Calculated properties

At the B3LYP-D4/C-PCM level, the first intermediate for Ge-Si bond breaking with aqueous HF2⁻ as the etching species (SiGe represented by the GeH2F-SiH3 cluster) (3 further explicit waters, etchant at 1 mol/L, associative path; at this point: adduct) shows a Ge(central)–Si(leaving) bond length of 2.383 Å.
At the B3LYP-D4/C-PCM level, TS2 (Ge–Si hydrolysis assisted by NH3, SiGe model cluster GeH(SiH3)(OH)-SiH3, aqueous phase) (3 further explicit waters, etchant at 1 mol/L, associative path; at this point: Ge-Si breaks) shows a Ge(central)–Si(leaving) bond length of 3.481 Å and an imag. freq. (abs. value) of 34 cm⁻¹.
At the B3LYP-D4/C-PCM level, intermediate 2 for NH3-aided hydrolysis of the Ge–Si bond of Ge(SiH3)2(OH)–SiH3, a cluster model of SiGe, in water (3 further explicit waters, etchant at 1 mol/L, associative path; at this point: with the bond broken and a new group on the center) shows a Ge(central)–Si(leaving) bond length of 4.255 Å.
According to B3LYP-D4/C-PCM, the first intermediate for Ge-Si bond breaking with aqueous NH2O⁻ as the etching species (SiGe represented by the GeH2(OH)-SiH3 cluster) (3 further explicit waters, etchant at 1 mol/L, associative path; at this point: adduct) has a Ge(central)–Si(leaving) bond length of 2.392 Å.